{"compound": "Al₃La₂Sc", "space_group": "R3̄m, #166", "method": "DFT (r2SCAN)", "La-site Vzz [×10²¹ V/m²]": 10.0, "EFG asymmetry parameter η at the La site": 0.00, "La quadrupolar coupling constant CQ (absolute value) [MHz]": 49.9, "frequency of the uppermost La NQR line [MHz]": 10.7, "Sc-site Vzz [×10²¹ V/m²]": -1.41, "EFG asymmetry parameter η at the Sc site": 0.00}
{"compound": "Al₂Pd₉Sb", "space_group": "P4/mmm, #123", "method": "DFT (r2SCAN)", "theoretical Eg (with SOC) [eV]": 0.00}
{"compound": "Ga₅O₁₄SiY₃", "space_group": "P3, #143", "method": "DFT (r2SCAN)", "mh* (ab plane) [m_e]": 11, "hole effective mass along the c axis [m_e]": 3.9}
{"compound": "Fe₂IrW", "space_group": "I4̄m2, #119", "method": "DFT (r2SCAN)", "Fermi-level DOS including spin-orbit effects [per eV per atom]": 0.74, "SOC-corrected cohesive energy [eV per atom]": 5.81}